When monoclinic Np₃CdCs₂S₈ (Cm, No. 8) is calculated with r²SCAN+rVV10 shifted to the HSE06 gap, the computed absorption threshold measured from the band-gap energy is 0.04 eV, the direct absorption edge (α = 10 μm⁻¹) is 2.85 eV, the α_dir(589 nm) is 0.00 per μm and the η_max of an ideal 0.5 μm thick solar cell (direct transitions only) is 14.4 %.
When tetragonal PaBaTlS₄ (I4mm, No. 107) is calculated with r²SCAN+rVV10 shifted to the HSE06 gap, the computed absorption threshold measured from the band-gap energy is 0.67 eV, the direct absorption edge (α = 10 μm⁻¹) is 3.01 eV, the α_dir(589 nm) is 0.00 per μm and the η_max of an ideal 0.5 μm thick solar cell (direct transitions only) is 6.2 %.
We ran r²SCAN+rVV10 shifted to the HSE06 gap on orthorhombic VCoSe₃ (Ama2, No. 40) and found that its computed absorption threshold measured from the band-gap energy is 0.00 eV, its direct absorption edge (α = 10 μm⁻¹) is 1.00 eV, its α_dir(589 nm) is 44 per μm and its η_max of an ideal 0.5 μm thick solar cell (direct transitions only) is 31.1 %.
We ran r²SCAN shifted to the HSE06 gap on orthorhombic SnAcCaN₃ (Pmmn, No. 59) and found that its computed absorption threshold measured from the band-gap energy is 0.10 eV, its direct absorption edge (α = 10 μm⁻¹) is 3.20 eV, its α_dir(589 nm) is 1.3 per μm and its η_max of an ideal 0.5 μm thick solar cell (direct transitions only) is 24.4 %.
We ran r²SCAN shifted to the HSE06 gap on tetragonal PaSiO₄ (I4₁/amd, No. 141) and found that its computed absorption threshold measured from the band-gap energy is 0.60 eV, its direct absorption edge (α = 10 μm⁻¹) is 6.75 eV, its α_dir(589 nm) is 0.00 per μm and its η_max of an ideal 0.5 μm thick solar cell (direct transitions only) is 3.7 %.
When monoclinic AcLa₂Rb₃Te₆ (C2/m, No. 12) is calculated with r²SCAN+rVV10 shifted to the HSE06 gap, the computed absorption threshold measured from the band-gap energy is 0.47 eV, the direct absorption edge (α = 10 μm⁻¹) is 2.92 eV, the α_dir(589 nm) is 0.00 per μm and the η_max of an ideal 0.5 μm thick solar cell (direct transitions only) is 5.8 %.
When orthorhombic HfCe₂Se₅ (Pnma, No. 62) is calculated with r²SCAN shifted to the HSE06 gap, the computed absorption threshold measured from the band-gap energy is 0.13 eV, the direct absorption edge (α = 10 μm⁻¹) is 2.73 eV, the α_dir(589 nm) is 1.8 per μm and the η_max of an ideal 0.5 μm thick solar cell (direct transitions only) is 28.2 %.
When monoclinic V₃Ca₂O₈ (C2/m, No. 12) is calculated with r²SCAN+U shifted to the HSE06 gap, the computed absorption threshold measured from the band-gap energy is 0.33 eV, the direct absorption edge (α = 10 μm⁻¹) is 3.10 eV, the α_dir(589 nm) is 0.00 per μm and the η_max of an ideal 0.5 μm thick solar cell (direct transitions only) is 6.6 %.